First-principles data

[PBE0-D3(BJ)] gas-phase reaction AlF3(thf) → AlF3 + THF, thf: tetrahydrofuran: Al-O distance to the leaving ligand in the reactant = 1.881 Å, total Wiberg-Mayer bond order to the leaving ligand = 0.38, relaxed force constant of the bond that breaks = 166 N/m, Bader charge on the leaving ligand in the reactant = 0.04 e, electronic dissociation energy to unrelaxed fragments = 202 kJ/mol
[PBE0-D3(BJ)] gas-phase reaction AlMeCl2(OMe2) → AlMeCl2 + Me2O: Al-O distance to the leaving ligand in the reactant = 1.944 Å, total Wiberg-Mayer bond order to the leaving ligand = 0.35, relaxed force constant of the bond that breaks = 119 N/m, Bader charge on the leaving ligand in the reactant = 0.00 e, electronic dissociation energy to unrelaxed fragments = 152 kJ/mol
[PBE0-D3(BJ)] the gas-phase reaction AlCl2(OEt) → AlCl2 + OEt: Al-O distance to the leaving ligand in the reactant = 1.665 Å, total Wiberg-Mayer bond order to the leaving ligand = 0.81, relaxed force constant of the bond that breaks = 434 N/m, Bader charge on the leaving ligand in the reactant = -0.82 e, electronic dissociation energy to unrelaxed fragments = 463 kJ/mol
[PBE0-D3(BJ)] gas-phase reaction AlF(OH)2 → AlF(OH) + OH: Al-O distance to the leaving ligand in the reactant = 1.682 Å, total Wiberg-Mayer bond order to the leaving ligand = 0.81, relaxed force constant of the bond that breaks = 424 N/m, Bader charge on the leaving ligand in the reactant = -0.84 e, electronic dissociation energy to unrelaxed fragments = 523 kJ/mol
[PBE0-D3(BJ)] gas-phase reaction Al(OMe)3 → Al(OMe)2 + OMe: Al-O distance to the leaving ligand in the reactant = 1.678 Å, total Wiberg-Mayer bond order to the leaving ligand = 0.78, relaxed force constant of the bond that breaks = 415 N/m, Bader charge on the leaving ligand in the reactant = -0.84 e, electronic dissociation energy to unrelaxed fragments = 466 kJ/mol
[PBE0-D3(BJ)] gas-phase reaction AlCl2(OSiMe3) → AlCl2 + OSiMe3: Al-O distance to the leaving ligand in the reactant = 1.658 Å, total Wiberg-Mayer bond order to the leaving ligand = 0.81, relaxed force constant of the bond that breaks = 466 N/m, Bader charge on the leaving ligand in the reactant = -0.83 e, electronic dissociation energy to unrelaxed fragments = 540 kJ/mol
[PBE0-D3(BJ)] gas-phase reaction AlMe2(OtBu) → AlMe2 + OtBu: Al-O distance to the leaving ligand in the reactant = 1.693 Å, total Wiberg-Mayer bond order to the leaving ligand = 0.83, relaxed force constant of the bond that breaks = 386 N/m, Bader charge on the leaving ligand in the reactant = -0.85 e, electronic dissociation energy to unrelaxed fragments = 485 kJ/mol